Calculated properties

| formula | symmetry | system | method | remark | result |
|---|---|---|---|---|---|
| glassy Si₂N₂O | - | one Ar atom, at one cell's lowest site, centred 2.53 Å from the nearest atom of the undisturbed glass, closest contact Ar to O 2.70 Å | PBE0-D3(BJ) on r2SCAN+rVV10 geometries | not checked against measurements; a learned potential made the glass | energy of solution from the gas phase (negative if energetically favourable) 0.54 eV |
| organosilicate glass (SiCOH) with CH3/Si = 2/3 (Si₂₇C₁₈O₄₅H₅₄ model) | - | one NO molecule, at one cell's lowest site, centred 2.84 Å from the nearest atom of the undisturbed glass, closest contact N to H 2.65 Å | PBE0-D3(BJ) on r2SCAN+rVV10 geometries | not checked against measurements; the glass is a bond-switching model; the search can miss sites where the gas takes an electron or reacts | energy of solution from the gas phase (negative if energetically favourable) -0.26 eV |
| ZrN | Fm-3m | substitutional ruthenium impurity at the zirconium site | RPBE on r2SCAN geometries | not checked against measurements | defect formation energy of dissolved Ru, chemical potentials fixed by bulk Ru and bulk Zr 4.60 eV |
| amorphous phosphosilicate with a 1:8 phosphorus-to-silicon atom ratio (represented by Si₃₂P₄O₇₄) | - | one CO2 molecule, at one cell's lowest site, centred 2.78 Å from the nearest atom of the undisturbed glass, closest contact C to O 2.82 Å | r2SCAN on r2SCAN+rVV10 geometries | not checked against measurements; the glass is a bond-switching model | energy of solution from the gas phase (negative if energetically favourable) -0.18 eV |